Computed values

DFT-HSE06 gives NaBi2SbO6 (space group R3) a calculated band gap E_g of 4.4 eV.

DFT-HSE06 predicts that Y2Ni2IBr (space group P3m1) has a calculated band gap E_g of 0.0 eV.